Computed values

## Ba4Mg2RhCu [No. 187], neutral rhodium-on-magnesium antisite defect (RhMg) (next to 3 Rh), supercell of 32 atoms
MS-PBEl results
density of states within about 0.4 eV of the Fermi level: 0.875 states/eV per atom

## Pt2Ge [No. 157], copper substituting for germanium (CuGe) (site 1 of 2), 1 in every 9 substituted
vdW-DF3-opt1 results
density of states within about 0.4 eV of the Fermi level: 0.424 states/eV per atom

## BaGaSbF [No. 129]
DFT (PBEsol) results
density of states within about 0.4 eV of the Fermi level: 0.185 states/eV per atom

## ZrTi6N7 [No. 139]
DFT (PBEsol) results
density of states within about 0.4 eV of the Fermi level: 0.408 states/eV per atom
shear modulus (Hill average): 193.1 GPa
Young's modulus (Hill average): 473.3 GPa
elastic constant C11: 535.5 GPa
elastic constant C12: 207.5 GPa
elastic constant C13: 120.7 GPa

## Mg2Ni3Si Laves phase, neutral magnesium-site vacancy (VMg), supercell of 24 atoms
hybrid DFT (HSE06) results
density of states within about 0.4 eV of the Fermi level: 0.328 states/eV per atom

## Cu3Au-type PdCu3, tantalum substituting for copper (TaCu), 1 in every 24 substituted
hybrid DFT (HSE06) results
density of states within about 0.4 eV of the Fermi level: 0.203 states/eV per atom

## Pd8AuSn6 [R-3], neutral Pd interstitial, 30-atom cell
OFR2 results
density of states within about 0.4 eV of the Fermi level: 0.389 states/eV per atom

## A15 Nb3Te, aluminum substituting for niobium (AlNb), 1 in every 24 substituted
DFT (r2SCAN) results
density of states within about 0.4 eV of the Fermi level: 0.523 states/eV per atom

## ordered Ge0.5Si2Sn0.5C2 [No. 8]
DFT (LDA) results
density of states within about 0.4 eV of the Fermi level: 0.109 states/eV per atom

## MgAg6Al [P-6m2], neutral Ag vacancy (site 2 of 2), 24-atom cell
r²SCAN+rVV10 results
remark: doubtful
density of states within about 0.4 eV of the Fermi level: 0.309 states/eV per atom

## 2H-gold, copper substitutional (CuAu), 1 in every 36 substituted
OFR2 results
remark: doubtful
density of states within about 0.4 eV of the Fermi level: 0.319 states/eV per atom

## Mg5In2Ga [No. 12], neutral gallium-site vacancy (VGa), supercell of 32 atoms
DFT (PBEsol) results
density of states within about 0.4 eV of the Fermi level: 0.399 states/eV per atom

## Ti2WC2 [No. 160], hafnium substituting for titanium (HfTi) (3-fold site), 1 in every 14 substituted
BEEF-vdW results
density of states within about 0.4 eV of the Fermi level: 0.348 states/eV per atom

## Co3Pd2 [No. 187], iron substituting for cobalt (FeCo) (site 1 of 4), 5.56% Fe doping
DFT (PBEsol) results
density of states within about 0.4 eV of the Fermi level: 1.082 states/eV per atom
spin polarisation near the Fermi level: -56.12 %
net spin moment of the cell: 35.6 μB
largest spin moment on one atom: 2.796 μB

## CaCu2Al2 [I4/mmm]
hybrid DFT (HSE06) results
density of states within about 0.4 eV of the Fermi level: 0.394 states/eV per atom

## CaAg4Sb [No. 216]
r²SCAN+SOC results
density of states within about 0.4 eV of the Fermi level: 0.358 states/eV per atom

## Y2Ni4ZnAs3 [No. 115], neutral nickel-site vacancy (VNi) (site 3 of 3), supercell of 30 atoms
DFT (PBEsol) results
density of states within about 0.4 eV of the Fermi level: 0.585 states/eV per atom

## CaY6Se8 [No. 225]
r²SCAN+rVV10 results
remark: doubtful
density of states within about 0.4 eV of the Fermi level: 0.401 states/eV per atom

## Cu3AsS4 [No. 121], silver substituting for arsenic (AgAs), 1 in every 4 substituted
HSE12 results
density of states within about 0.4 eV of the Fermi level: 0.220 states/eV per atom

## Hf4CuSi [No. 124], niobium substituting for hafnium (NbHf), 1 in every 16 substituted
HSEsol results
density of states within about 0.4 eV of the Fermi level: 0.686 states/eV per atom

## Sc4As3S [Cmmm], neutral S vacancy, 32-atom cell
DFT (r2SCAN) results
density of states within about 0.4 eV of the Fermi level: 0.281 states/eV per atom

## Mg3Y3IrAgCu [No. 143]
vdW-DF3-opt2 results
density of states within about 0.4 eV of the Fermi level: 0.766 states/eV per atom

## ZrTiMoCu [F-43m], Hf substituting for Ti, 1 in 8
DFT (r2SCAN) results
density of states within about 0.4 eV of the Fermi level: 0.731 states/eV per atom

## ordered Sn0.5Si1.5GeC [No. 156], neutral germanium-on-silicon antisite defect (GeSi) (site 1 of 6), supercell of 48 atoms
rMS-RPBEl results
density of states within about 0.4 eV of the Fermi level: 0.107 states/eV per atom

## Sc8As3SeS4 [No. 166], phosphorus substituting for arsenic (PAs), 1 in every 6 substituted
hybrid DFT (HSE06) results
density of states within about 0.4 eV of the Fermi level: 0.330 states/eV per atom

## delafossite PdCoO2 [R-3m], Lu substituting for Pd, 1 in 7
optB88-vdW results
density of states within about 0.4 eV of the Fermi level: 0.256 states/eV per atom

## Hf3Ta2NbN6 [No. 156], carbon substituting for nitrogen (CN) (site 4 of 6), 1 in every 24 substituted
DFT (PBEsol) results
density of states within about 0.4 eV of the Fermi level: 0.295 states/eV per atom

## MgZnAl [P31m], neutral Zn vacancy (next to 6 Al and 3 Mg), 27-atom cell
DFT (PBEsol) results
density of states within about 0.4 eV of the Fermi level: 0.367 states/eV per atom

## Ni7Al3 [No. 12], neutral aluminum-site vacancy (VAl) (next to 2 Al and 10 Ni), supercell of 30 atoms
DFT (LDA) results
density of states within about 0.4 eV of the Fermi level: 0.945 states/eV per atom

## V3GaC2 [No. 194], neutral vanadium-site vacancy (v_{V}) (6-fold site), supercell of 48 atoms
DFT (r2SCAN) results
density of states within about 0.4 eV of the Fermi level: 0.510 states/eV per atom

## SrRhGe3 [I4mm], neutral Ge-on-Rh antisite, 25-atom cell
DFT (PBEsol) results
density of states within about 0.4 eV of the Fermi level: 0.330 states/eV per atom

## MgTiRh4Zn2 [No. 123], neutral rhodium-on-magnesium antisite defect (RhMg), supercell of 32 atoms
GAM results
density of states within about 0.4 eV of the Fermi level: 0.558 states/eV per atom